DFT results

PBEsol predicts that Cr on Au's site at the 1/2⟨110⟩ 60° dislocation in Au (space group Fm-3m) (Burgers vector 1/2⟨110⟩, line along ⟨110⟩, glide plane (111), one defect per 8.7 Å of line) has a shortest interatomic distance to Cr at the core of 2.78 angstrom, a net charge of Cr at the dislocation core from Löwdin population analysis of 0.31 e, a Hirshfeld moment on the Cr atom at the dislocation core of 3.51 μB, a core-centre distance of the minimum-energy site of 5.5 angstrom and an excess Voronoi volume of the lowest-energy site, evaluated in the undecorated dislocation core of -0.7 %.